| formula | symmetry | system | method | E_form [eV] |
|---|---|---|---|---|
| ScSnO2 | No. 166 | neutral vacant oxygen site, O-rich | r²SCAN | 4.97 |
| HgMoO4 | C2/c | neutral O vacancy, O-rich | r²SCAN | 2.88 |
| CaZr3N4 | No. 221 | neutral vacant nitrogen site, N-rich | r²SCAN | 3.78 |
| ErTi4N6 | Cmcm | neutral N vacancy, N-rich | r²SCAN | 2.75 |
| Er3Pd8Sb4 | Fm-3m | neutral Sb vacancy, Sb-rich | r²SCAN | 2.06 |
| Sc6AsSe3 | No. 11 | neutral vacant selenium site, Se-rich | r²SCAN | 3.71 |
| Ag3BiSe3 | P-31m | neutral Ag vacancy, Ag-rich | r2SCAN+rVV10 | 0.16 |
| Sn2As2Te5 | No. 164 | neutral vacant arsenic site, As-rich | r2SCAN+rVV10 | -0.39 |
| GaTi3N2 | P63/mmc | neutral N vacancy, N-rich | r²SCAN | 3.70 |
| CaAg2Bi2 | Cmcm | neutral Ca vacancy, Ca-rich | r²SCAN | 2.94 |
| LiTa3O8 | No. 15 | neutral vacant oxygen site, O-rich | r²SCAN | 6.11 |
| Pb6Se5 | No. 12 | neutral vacant lead site, Pb-rich | r2SCAN+rVV10 | 0.22 |